Computed values

Within r²SCAN+rVV10, a surface O atom (bonded to 2 Al, and to Al of the adsorbate; 0.1 Å above the adsorbate-free surface's top heavy atom; one of 2 alike) beside reacted AlMe3 (split into C2H6Al (on Al and O) and CH3 (on Al)) on pristine surface of amorphous Al2O3 (surface concentration Γ = 0.90 nm⁻²) (remark: one small patch, and a learned potential made the glass; other products may be lower) is found to have a shortest O–Al bond of 1.78 angstrom, a max. O-Al bond distance of 1.89 angstrom and an O–Al bond length to the adsorbate of 1.83 angstrom.